Simulation summary

Q: What does TM give for orthorhombic BiLaY (space group #69)?
A: The DOS near EF (about ±0.4 eV) is 0.938 states/eV per atom.

Task: estimate the r²SCAN result for rhombohedral PbTe4Zn3 (space group #160).
Answer: theoretical bandgap 0.9 eV

Task: estimate the LDA result for PbZnTe2 (space group P3m1) (remark: without LO-TO splitting).
Answer: highest Γ-point phonon frequency 220 cm⁻¹

Q: What does r²SCAN give for tetragonal Pd5ScSi (space group #123)?
A: The atomic volume is 15 A^3/atom.

Task: estimate the vdW-DF3-opt1 result for InGeI2Br (space group Cm).
Answer: atomic volume 34 A^3/atom

Task: estimate the HSEsol result for tetragonal Ti4Zn (space group #139) (+2.4% biaxial strain in the (100) plane).
Answer: atomic volume 17 A^3/atom

Q: What does PBEsol give for Cs5F4Br (space group C2/m)?
A: The wavenumber of the lowest-lying optical phonon at the Brillouin zone centre (negative if imaginary) is 32.71 cm⁻¹, the average electronic part of the relative permittivity is 2.460 and the long-wavelength refractive index n∞ averaged over polarisation directions is 1.568.

Task: estimate the rVV10 result for rhombohedral BaO6SSe (space group #146).
Answer: GH 3.49 GPa, VRH Young's modulus 8.93 GPa, single-crystal elastic constant C11 21.63 GPa, single-crystal elastic constant C12 14.39 GPa, single-crystal elastic constant C13 -2.56 GPa and single-crystal elastic constant C33 10.62 GPa

Q: What does r²SCAN give for SnGe7Si4 (space group P1) (+1.6% biaxial strain in the (001) plane)?
A: The longest Sn–X distance (X = first-shell neighbor) is 2.636 Å and the strain along the (001) plane normal is -0.565 %.

Task: estimate the MACE-MPA-0 (machine-learned potential) result for orthorhombic Co5Gd2IrPt4 (space group #71).
Answer: compression modulus 169 GPa

Task: estimate the HSE06 result for MgZnSe2 (space group P-4m2) (+0.75% biaxial strain in the (001) plane).
Answer: theoretical minimum direct energy gap 2.861 eV

Task: estimate the optB88-vdW result for Pd2Au2Zn (space group I4/mmm).
Answer: formation energy -0.3 eV per atom

Q: What does PET-OMAD-S (machine-learned potential) give for cubic H6KLuRu (space group #216)?
A: The wavenumber of the lowest-lying optical phonon at the Brillouin zone centre (negative if imaginary) is 44.14 cm⁻¹.

Q: What does EAM (force field) give for TiTa4 (space group R-3m) (-1.2% biaxial strain in the (0001) plane) (remark: without LO-TO splitting)?
A: The highest Γ-point phonon frequency is 236 cm⁻¹.

Task: estimate the rVV10 result for trigonal HfS3Se3Zr2 (space group #156).
Answer: wavenumber of the lowest-lying optical phonon at the Brillouin zone centre (negative if imaginary) 19.72 cm⁻¹

Task: estimate the SevenNet-l3i5 (machine-learned potential) result for rhombohedral CuLaSeTe (space group #166) (remark: without LO-TO splitting).
Answer: highest Γ-point phonon frequency 174 cm⁻¹